Calculated properties

Task: estimate the rev-vdW-DF2 result for substitutional Mo at the Si site 2.1 Å below the Sc-terminated ScSi(010) surface (axes c < a < b, Mo relaxes off the site) (remark: a host atom moved far off its site).
Answer: height of the molybdenum atom over the uppermost atoms of the pristine surface -1.37 Å, displacement Δr of Mo from its nominal lattice site 1.07 Å, d_min(Mo–Si) 2.52 Å, d_min(Mo–Sc) 2.62 Å, AIM atomic charge q_Mo -1.05 e and maximum relaxation distance of any host atom 1.31 Å